Within HSE03, a sheet of Bi1 In1 Se4 Sn1 is found to have a calculated band gap E_g of 1.02 eV. Within EAM (force field), Co8 Ta1 Ti2 W1 [P3m1] is found to have an average volume per atom of 13.0 Å³/atom. Within r2SCAN+D3(BJ), LaB6 [Pm-3m] (at 10 GPa) is found to have a DOS within ~0.2 eV of E_F of 0.112 states/eV per atom. Within PBE, Bi2ScAlO6 [P4/mmm] is found to have an electron band mass of 0.18 m0.